crystal; space group; case; functional; remark; cleavage energy [J m-2]
BiSbTe3; C2/m; sheet, 1 layer; PBE+D3(BJ); -; 0.46
epsilon-InSe; P-6m2; sheet, 3 layers thick; PET-OMAD-S+D3(BJ) (machine-learned potential); -; 0.52
SnCuO2; P4mm; sheet, 4 layers; PBE+D3(BJ); doubtful; 0.53
α-SnO; P4/nmm; sheet, 1 monolayer; PBE+D3(BJ); -; 0.55
GeSb2Se4; R3m; sheet, 1 layer; rev-vdW-DF2; -; 0.37
SnSSe; P21/m; sheet, 1 monolayer; r²SCAN+D3(BJ); -; 0.28
ReMoS2Se2; Cm; sheet, 2 layers thick; PBE+D3(BJ); -; 0.63
ordered Cd0.5Zn0.5Cl2; C2/m; sheet, 2 layers thick; MACE-MPA-0+D3(BJ) (machine-learned potential); -; 0.23
TiZrN2I2; Pmm2; sheet, 1 monolayer; PBE+D3(BJ); -; 0.30
Sb2Se3; Pnma; sheet, 3 layers thick; MACE-MPA-0+D3(BJ) (machine-learned potential); -; 0.50
1T'-MoTe2; -; sheet, 2 layers thick; PBE+D3(BJ); -; 0.62
MoW2S3Se3; Cm; sheet, 2 layers thick; MACE-MPA-0+D3(BJ) (machine-learned potential); -; 0.51
rucklidgeite (PbBi2Te4); R-3m; sheet, 2 layers; rVV10; -; 0.44
vanadium molybdenum oxide (V2MoO8); Cm; sheet, 2 layers thick; r²SCAN+rVV10; -; 0.54
WSSe; P-3m1; sheet, 1 layer; PBE+D3(BJ); -; 0.57
Mo3S4Se2; Cm; sheet, 2 layers; DFT (LDA); -; 0.29